Computed values

Calculations on Sc₅Ni₄Cu (P4/mmm, No. 123) with r2SCAN meta-GGA yield a number of electrons in occupied 3d states per Sc atom of 2.0, a centroid of the occupied Sc 3d PDOS (E_F = 0) of -2.17 eV, a number of electrons in occupied 3d states per Ni atom of 8.9, a centroid of the occupied Ni 3d PDOS (E_F = 0) of -2.15 eV, a number of electrons in occupied 3d states per Cu atom of 9.7 and a centroid of the occupied Cu 3d PDOS (E_F = 0) of -3.35 eV. Calculations on Y₂AgAu₃Al₄ (P-4m2, No. 115) with r2SCAN meta-GGA yield a number of electrons in occupied 4d states per Y atom of 2.1, a centroid of the occupied Y 4d PDOS (E_F = 0) of -2.18 eV, a number of electrons in occupied 4d states per Ag atom of 9.7, a centroid of the occupied Ag 4d PDOS (E_F = 0) of -5.60 eV, a number of electrons in occupied 5d states per Au atom of 9.5 and a centroid of the occupied Au 5d PDOS (E_F = 0) of -5.67 eV. Calculations on La₂Cu₃Al (P6₃/mmc, No. 194) with r2SCAN meta-GGA yield a number of electrons in occupied 5d states per La atom of 2.5, a centroid of the occupied La 5d PDOS (E_F = 0) of -2.08 eV, a number of electrons in occupied 4f states per La atom of 0.2, a centroid of the occupied La 4f PDOS (E_F = 0) of -1.53 eV, a number of electrons in occupied 3d states per Cu atom of 9.7 and a centroid of the occupied Cu 3d PDOS (E_F = 0) of -3.09 eV. Calculations on SrCaPCl (P3m1) with r2SCAN+rVV10 yield a number of electrons in occupied 3p states per P atom of 5.0, a VBM-referenced center of mass of the occupied P 3p partial DOS of -0.57 eV, a number of electrons in occupied 3p states per Cl atom of 5.8 and a VBM-referenced center of mass of the occupied Cl 3p partial DOS of -4.43 eV. With r2SCAN+U, we obtain for SrGaMoO5 (C2/c) a number of electrons in occupied 2p states per O atom of 5.0 and a VBM-referenced center of mass of the occupied O 2p partial DOS of -3.73 eV. With r2SCAN+rVV10, we obtain for Na₃AgNp₂Te₆ (C2/m, No. 12) a number of electrons in occupied 4d states per Ag atom of 9.9, a VBM-referenced center of mass of the occupied Ag 4d partial DOS of -3.30 eV, a number of electrons in occupied 6d states per Np atom of 2.3, a number of electrons in occupied 5f states per Np atom of 4.0, a VBM-referenced center of mass of the occupied Np 5f partial DOS of -1.11 eV and a number of electrons in occupied 5s states per Te atom of 1.7. With r2SCAN meta-GGA, we obtain for Sc4InSiN2 (P-6m2) a number of electrons in occupied 3d states per Sc atom of 1.7, a centroid of the occupied Sc 3d PDOS (E_F = 0) of -2.58 eV, a number of electrons in occupied 5s states per In atom of 1.2, a centroid of the occupied In 5s PDOS (E_F = 0) of -5.26 eV, a number of electrons in occupied 5p states per In atom of 2.4 and a centroid of the occupied In 5p PDOS (E_F = 0) of -2.34 eV. Calculations on ordered Ba₀.₅Sr₀.₅Bi₂ (Pm, No. 6) with r2SCAN+rVV10 yield a number of electrons in occupied 5p states per Ba atom of 6.0, a centroid of the occupied Ba 5p PDOS (E_F = 0) of -14.12 eV, a number of electrons in occupied 6s states per Bi atom of 1.9, a centroid of the occupied Bi 6s PDOS (E_F = 0) of -10.96 eV, a number of electrons in occupied 6p states per Bi atom of 3.7 and a centroid of the occupied Bi 6p PDOS (E_F = 0) of -2.50 eV. With r2SCAN+rVV10, we obtain for C₁₆H₁₅F₃N₂S (P-1, No. 2) a number of electrons in occupied 2p states per C atom of 2.7, a VBM-referenced center of mass of the occupied C 2p partial DOS of -4.99 eV, a number of electrons in occupied 1s states per H atom of 0.7, a VBM-referenced center of mass of the occupied H 1s partial DOS of -5.85 eV, a number of electrons in occupied 2p states per N atom of 3.7 and a VBM-referenced center of mass of the occupied N 2p partial DOS of -5.89 eV. Calculations on SrZnS2 (Pnma) with r2SCAN meta-GGA yield a number of electrons in occupied 3d states per Zn atom of 10, a VBM-referenced center of mass of the occupied Zn 3d partial DOS of -5.97 eV, a number of electrons in occupied 3p states per S atom of 5.4 and a VBM-referenced center of mass of the occupied S 3p partial DOS of -1.71 eV. Calculations on Rb2Cu2PuS4 (C2/m) with r2SCAN meta-GGA yield a number of electrons in occupied 4p states per Rb atom of 6.0, a VBM-referenced center of mass of the occupied Rb 4p partial DOS of -11.46 eV, a number of electrons in occupied 3d states per Cu atom of 9.7, a VBM-referenced center of mass of the occupied Cu 3d partial DOS of -1.97 eV, a number of electrons in occupied 6d states per Pu atom of 2.4 and a number of electrons in occupied 5f states per Pu atom of 5.1. Calculations on CsAuPo (Pmma) with r2SCAN+rVV10 yield a number of electrons in occupied 5p states per Cs atom of 6.0, a VBM-referenced center of mass of the occupied Cs 5p partial DOS of -8.96 eV, a number of electrons in occupied 5d states per Au atom of 9.7, a VBM-referenced center of mass of the occupied Au 5d partial DOS of -3.66 eV, a number of electrons in occupied 6p states per Po atom of 4.7 and a VBM-referenced center of mass of the occupied Po 6p partial DOS of -1.84 eV.